{"compound": "C20H20F6PS12", "space_group": "P1, triclinic", "method": "r²SCAN+rVV10", "DOS at the Fermi level [per eV per atom]": 0.10}
{"compound": "Zn3Ag3Mg2", "space_group": "Pmmm, orthorhombic", "method": "r2SCAN", "ΔHf [eV/atom]": -0.09}
{"compound": "C8H6ClNO2", "space_group": "P212121, orthorhombic", "method": "r²SCAN+rVV10", "energy separation between the two highest valence bands [eV]": 0.00}
{"compound": "In5Rh6Ti", "space_group": "Cmmm, orthorhombic", "method": "r2SCAN", "Drude plasma frequency [eV]": 3.52, "Fermi velocity vF (rms) [×10⁵ m/s]": 4.88, "resistivity–mean free path product (ρλ) [×10⁻¹⁶ Ω m²]": 20.3, "lowest plasma frequency ωp [eV]": 2.71, "maximum plasma frequency [eV]": 4.66, "ρλ product along the best axis [×10⁻¹⁶ Ω m²]": 11.4}
{"compound": "CsInTe2", "space_group": "C2/c", "method": "HSE06", "calculated band-gap energy [eV]": 2.31, "expt.": "CsInTe2 (I4/mcm): band gap = 2.16 eV"}
{"compound": "Zn2Cu3Ni3", "space_group": "Pmmm, orthorhombic", "method": "r2SCAN", "real part of the dielectric function at 633 nm": -7.7, "imaginary part of the dielectric constant at a wavelength of 633 nm": 18}
{"compound": "GaMnV4", "space_group": "P4/mmm, tetragonal", "method": "r2SCAN", "avg. Bader vol. (V) [Å³]": 12.8, "avg. Bader vol. (Mn) [Å³]": 15.5, "avg. Bader vol. (Ga) [Å³]": 16.5}
{"compound": "Ag2CeRb2Te4", "space_group": "C2/m, monoclinic", "method": "r²SCAN+rVV10", "calculated band-gap energy [eV]": 0.21}